Simulation summary

Within ωB97M-V//ωB97X-D3(BJ), the gas-phase ligand exchange ScCp2Cl + AlH3 → ScHCp2 + AlH2Cl (remark: not checked against measurements) is found to have a Δ_rH(298 K) of 50.0 kJ/mol, a ΔG_rxn (100 °C, 1 bar) of 45.5 kJ/mol, a ΔG_rxn (200 °C, 1 bar) of 44.1 kJ/mol, a ΔG_rxn (300 °C, 1 bar) of 42.6 kJ/mol and a ΔG_rxn (400 °C, 1 bar) of 41.1 kJ/mol.

P42/nmc tetragonal ZrO2, Y on 12.5% of cation sites, compensating O vacancies on 3.12% of O sites (coherent with the (001) plane of the polar phase at +2% biaxial strain, in its own most stable orientation, one SQS supercell (Zr28Y4O62)) was studied in DFT-r2SCAN (remark: not checked against measurements; the tetragonal cell is distorted, and is tetragonal only on average), where its ε_∞ (mean) equals 4.79.

The etch step (*O)3Si(OH) + HCl(g) → (*O)3SiCl + H2O(g) (HCl replacing OH) on SiO2 (amorphous, free surface OH: 1.4 nm⁻²) (at the silicon atom originally bound to oxygen at 1.62, 1.64, 1.64 and 1.66 Å, with the 1.62 Å bond being cleaved, 1.45 nm² slab model) was studied in transition-state theory on rev-vdW-DF2//r2SCAN+rVV10 (remark: r2SCAN+rVV10 missed its lab check on barriers; one patch of a glass that a learned potential made; one site of one small amorphous model; other bonds change too; the surface is metastable, as it has a lower form), where its log₁₀[r(1 Torr, 25 °C)/s⁻¹] for reaction from the gas phase (r per free site) equals -11.8, its log₁₀[r(1 Torr, 250 °C)/s⁻¹] for reaction from the gas phase (r per free site) equals -5.9, its log₁₀[r(1 Torr, 600 °C)/s⁻¹] for reaction from the gas phase (r per free site) equals -2.8, its decadic logarithm of the barrier-crossing rate constant in s⁻¹ from the adsorbed state at 25 °C equals -7.5, its decadic logarithm of the barrier-crossing rate constant in s⁻¹ from the adsorbed state at 250 °C equals 0.7 and its decadic logarithm of the barrier-crossing rate constant in s⁻¹ from the adsorbed state at 600 °C equals 5.1.

silver replacing nickel at a Σ5 (310)[001] symmetrical tilt boundary in CsCl-structured NiAl (boundary loaded with 1.29 solute atoms per nm²) was studied in RPBE (remark: not checked against measurements), where its segregation energy relative to the equivalent site in bulk NiAl (negative if bound), most stable site equals -0.71 eV.